First-principles data

Q: What does vdW-DF-cx give for Ti3TaO (space group Pm-3m)?
A: The Poisson's ratio (Hill average) is 0.326, the longitudinal speed of sound in a polycrystal is 5.916 km/s, the transverse speed of sound in a polycrystal is 3.006 km/s and the elastic Debye temperature is 414.3 K.

Q: What does PBEsol give for Rh7Nb (space group No. 225)?
A: The Poisson's ratio (Hill average) is 0.263, the longitudinal speed of sound in a polycrystal is 6.424 km/s, the transverse speed of sound in a polycrystal is 3.645 km/s and the elastic Debye temperature is 502.1 K.